DFT results

Task: estimate the HSE06 with independent particles result for Ag₂BeSnS₄ (#121).
Answer: ε∞ (HSE06-IPA) 5.82 and linear absorption coefficient at a wavelength of 248 nm from HSE06 hybrid-functional bands 46.83 per μm

Q: What does r²SCAN+rVV10 give for zincblende BeTe?
A: The min ω_opt(Γ) is 463 cm⁻¹ and the ω_max(Γ) with LO–TO splitting is 502 cm⁻¹.

Task: estimate the r2SCAN result for the (3 0 1) facet of Ag₂CdSiO₄ (#82).
Answer: surface energy per unit area 0.70 J/m^2

Q: What does r2SCAN give for the (0 0 1) facet of Ba₂SrUO₆ (#14)?
A: The surface energy per unit area is 0.86 J/m^2.